DFT results

Task: estimate the DD-RSH-CAM with spin-orbit coupling result for Al2O5Te (P-1, No. 2).
Answer: computed VBM–CBM gap 5.41 eV

Q: What does hybrid DFT (HSE06) give for PtK2O2 (I4/mmm, No. 139)?
A: The computed VBM–CBM gap is 2.37 eV.

Task: estimate the r²SCAN+rVV10 result for AlCd2RbTe4 (I-42m, No. 121).
Answer: computed VBM–CBM gap 0.40 eV

Task: estimate the hybrid DFT (HSE06) result for MgBe3S4 (P63mc).
Answer: computed VBM–CBM gap 4.92 eV

Task: estimate the hybrid DFT (HSE06) result for Nd2Si2O7 (P-1, No. 2) (remark: 4f levels left out).
Answer: computed VBM–CBM gap 6.56 eV

Task: estimate the hybrid DFT (HSE06) result for NdTaO4 (P21/c) (remark: 4f levels left out).
Answer: computed VBM–CBM gap 6.28 eV

Q: What does DFT (r2SCAN) give for ordered In0.25Al0.75P (P63mc, No. 186)?
A: The computed VBM–CBM gap is 1.91 eV.

Task: estimate the DFT (r2SCAN) result for AlZr6Ge (Fm-3m, No. 225).
Answer: computed VBM–CBM gap 0.00 eV

Q: What does r²SCAN+rVV10 give for Ga2Cs3BTe2S4 (C2/c, No. 15)?
A: The computed VBM–CBM gap is 2.24 eV.

Task: estimate the hybrid DFT (HSE06) result for K5In(CN2)3 (P1).
Answer: computed VBM–CBM gap 3.62 eV

Q: What does hybrid DFT (HSE06) give for Sc4Ni5Mg10O21 (C2/m, No. 12)?
A: The computed VBM–CBM gap is 4.91 eV.

Q: What does hybrid DFT (HSE06) give for PtSO4 (Pccm)?
A: The computed VBM–CBM gap is 3.06 eV.

Task: estimate the hybrid DFT (HSE06) result for Cs2TlUCl6 (P21/c).
Answer: computed VBM–CBM gap 2.78 eV

Q: What does hybrid DFT (HSE06) give for PdCs2GeO4 (P42/m, No. 84)?
A: The computed VBM–CBM gap is 1.85 eV.

Q: What does hybrid DFT (HSE06) give for Tl(SO4)F (C2/c)?
A: The computed VBM–CBM gap is 3.61 eV.

Task: estimate the hybrid DFT (HSE06) result for Cr4BiAgO14 (I4, No. 79).
Answer: computed VBM–CBM gap 3.18 eV

Q: What does hybrid DFT (HSE06) give for SnPdS (Pca21, No. 29)?
A: The computed VBM–CBM gap is 0.39 eV.

Task: estimate the hybrid DFT (HSE06) result for NiW4Si8P16 (R3m, No. 160).
Answer: computed VBM–CBM gap 1.07 eV

Q: What does GW (G0W0@HSE06) give for InTaRu2 (Fm-3m, No. 225) (start: HSE06)?
A: The computed VBM–CBM gap is 0.05 eV.

Task: estimate the hybrid DFT (HSE06) result for Zn2PbGeO6 (R3, No. 146).
Answer: computed VBM–CBM gap 2.39 eV

Q: What does DFT (r2SCAN) give for Re12B18H (P31m) (no spin)?
A: The computed VBM–CBM gap is 0.00 eV.

Task: estimate the hybrid DFT (HSE06) result for LiLa2CoO6 (P21/c).
Answer: computed VBM–CBM gap 1.79 eV

Task: estimate the hybrid DFT (HSE06) result for orthorhombic TiGd2O5.
Answer: computed VBM–CBM gap 5.21 eV

Q: What does r²SCAN+rVV10 give for Sc2LiTe4 (R-3m, No. 166)?
A: The computed VBM–CBM gap is 0.00 eV.